Calculated properties

| Compound | Space group | System | Functional | Remark | Result |
|---|---|---|---|---|---|
| MoSi2-type CuHf₂ | - | - | GGA-PBEsol | - | elastic Debye temperature 275.1 K |
| MgHgS2 | P-4m2 | +1% biaxial strain in the (001) plane | GGA-PBEsol | - | energy relative to the unstrained cell 0.640 meV/atom; mean in-plane stress, positive in tension 0.450 GPa |
| Ba₂FN | R3̄m, rhombohedral | - | SevenNet-l3i5 (machine-learned potential) | - | volume 24 Å³ per atom |
| antifluorite Rb₂S | Fm3̄m, cubic | -1.6% biaxial strain in the (001) plane | GGA-PBEsol | doubtful | hole mass (harmonic mean over directions) 2.378 m_e |